According to DFT-PBEsol, a 2D form of Bi3SbTe6 (-1.2% biaxial strain in its plane) has a computed smallest direct gap of 1.132 eV.

According to MS2, monoclinic bismuth niobium bromide BiNbBr8 [C2/m] has a computed smallest direct gap of 0.395 eV.

According to DFT-PBE, cubic Cd4Se3S [P-43m] (+0.5% biaxial strain in the (001) plane) has a computed smallest direct gap of 0.564 eV.

According to optB88-vdW, CdAl2SiO6 [P-3m1] has a computed smallest direct gap of 0.385 eV.